Simulation summary

| crystal | symmetry | system | theory | result |
|---|---|---|---|---|
| NbSeTe | P3m1 | - | PBE+D3(BJ) | a-axis lattice constant 3.515 Å; lattice parameter c 25.51 Å |
| Pt₂Ga₃ | P3̄m1 | Sn substitutional on Ga (Sn_Ga) (11-fold site), 16.7% Sn-doped | DFT (PBEsol) | a-axis lattice constant 4.311 Å; lattice parameter c 5.302 Å; mean dopant-site bond length (CN = 11) 2.935 Å; change in average atomic volume 4.423 % |
| RbSn₂AsBr₂ | P6̄m2 | Cl substitutional on Br (Cl_Br), site fraction 1/8 | r2SCAN meta-GGA | a-axis lattice constant 4.226 Å; lattice parameter c 12.44 Å; mean dopant-site bond length (CN = 6) 3.273 Å; change in average atomic volume -1.054 % |
| ordered YCI₀.₅Br₀.₅ | - | two-dimensional crystal | DFT (PBE) | a-axis lattice constant 3.851 Å; length of lattice vector b 7.178 Å; z_max − z_min of the atomic positions 6.793 Å |